Task: estimate the r2SCAN + a Boltzmann size-effect model result for Nb5B6 in Cmmm ((110) top surface, in-plane current perpendicular to [001], single crystal, fully diffuse surfaces, setting with a < b) (remark: not checked against measurements; its bulk resistivity comes from a calculation that missed its lab check).
Answer: thin-film resistivity at 295 K and 5 nm thickness 22.8 uOhm cm, thin-film resistivity at 295 K and 10 nm thickness 17.6 uOhm cm and thin-film resistivity at 295 K and 20 nm thickness 14.8 uOhm cm

Q: What does PBEsol on HSE06 geometries give for Ge on La's site next to Ge on La's site in hexagonal La2O3 in P-3m1 (charge +1, spin 1/2, about C1 symmetry, nucleus: O with 1 Ge at 1.87 Å and 5 La at 2.76 to 3.03 Å, 1.87 Å from the atom with the most spin) (remark: this charge is never the stable one)?
A: The isotropic part of the ¹⁷O hyperfine tensor is -42.6 MHz, the electron–nuclear dipolar coupling constant T for ¹⁷O (A∥ = A_iso + 2T) is -20.5 MHz, the ¹⁷O quadrupole coupling constant is -4.26 MHz and the net spin within the atom's Voronoi cell is 0.136 electrons.

Task: estimate the optB88-vdW//rev-vdW-DF2 result for dissociation of adsorbed Si3H8 into SiH3SiH2SiH2* and H* on Si-terminated MoSi2(112) (tetragonal phase) bearing 1.8 C6H6 per nm² (slab cell with a surface area of 1.65 nm²) (remark: the same calculation in rev-vdW-DF2 missed its lab check on clean surfaces' barriers).
Answer: reaction barrier measured from the adsorbed reactant 0.84 eV

Task: estimate the r2SCAN ΔSCF on r2SCAN+rVV10 geometries result for a Sb atom (in C4H10O2Sb; bonded to 2 O, and to N of the surface) of the adsorbed product of the step N-H* + Sb(OEt)3 → N-Sb(OEt)2* + EtOH on Si3N4(0001) (β phase, NH2: 6.0 nm⁻², NH: 6.0 nm⁻²) (at a coverage of 0.67/nm²) (remark: not checked against measurements; the product may have lower forms).
Answer: initial-state part of the Sb 3d5/2 shift (relative to Sb bonded to 3 O in gaseous Sb(OEt)3) -0.72 eV

Q: What does PBEsol on HSE06 geometries give for the complex formed by O-site N and the Y vacancy in cubic Y2O3 (charge -1, spin 1/2, on the Y site with 6 O at a mean 2.28 Å, about C1 symmetry, nucleus: Y with 5 O at 2.21 to 2.34 Å and 1 N at 2.55 Å, 2.55 Å from the atom with the most spin) (remark: this charge is never the stable one)?
A: The net spin within the atom's Voronoi cell is 0.004 electrons.

Task: estimate the PBEsol result for an ordered alloy formed by replacing 1 out of every 8 P atoms with N in InP in F-43m (cell formula In8P7N, SG F-43m, charge 0).
Answer: mean a-axis lattice parameter in terms of the host cell 5.768 Å

Task: estimate the r2SCAN result for Si-site Tc in 4H-SiC (4H polytype, charge -1, on the Si site with 4 C at 1.89 to 1.90 Å, atom: C with 3 Si at 1.83 Å and 1 Tc at 2.03 Å, 2.0 Å from the defect).
Answer: ground-state q_Bader(C) -2.44 e and Δq_Bader(C) relative to the pristine bulk 0.29 e

Task: estimate the PBEsol at r2SCAN's lattice result for F on O's site in HfZrO4 in Pc (polar orthorhombic phase, Hf and Zr in alternate (001) planes, charge -1, at a 3-fold site of O, C1 symmetry).
Answer: interatomic distance d_F–Zr from the defect F, averaged over 2 adjacent Zr atoms 2.238 Å